DFT results

Pt2Au (P-3m1), interstitial C by revTPSS -> change in total cell magnetisation on addition of one carbon atom 0.00 Bohr magnetons
TiHf2C3 (#164), carbon self-interstitial by DFT (r2SCAN) -> change in total cell magnetisation on addition of one carbon atom 0.00 Bohr magnetons
Ba2Fe6O11 (Pnnm), interstitial C by r2SCAN+U -> change in total cell magnetisation on addition of one carbon atom 0.00 Bohr magnetons
GaTi8N4 (I4/m), interstitial C by DFT (r2SCAN) -> change in total cell magnetisation on addition of one carbon atom 0.00 Bohr magnetons
hexagonal InGdO3, carbon interstitial defect by DFT (r2SCAN) -> change in total cell magnetisation on addition of one carbon atom 0.00 Bohr magnetons
Co7NiSi16 (Fm-3m), interstitial C by DFT (PBEsol) -> change in total cell magnetisation on addition of one carbon atom 0.00 Bohr magnetons
orthorhombic InLaO3 (#62), carbon interstitial defect by DFT (r2SCAN) -> change in total cell magnetisation on addition of one carbon atom 2 Bohr magnetons
Gd4CaO7 (#2), carbon interstitial defect by DFT (r2SCAN) -> change in total cell magnetisation on addition of one carbon atom 0.00 Bohr magnetons
ScHf2N3 (P-3m1), interstitial C by DFT (r2SCAN) -> change in total cell magnetisation on addition of one carbon atom 0.00 Bohr magnetons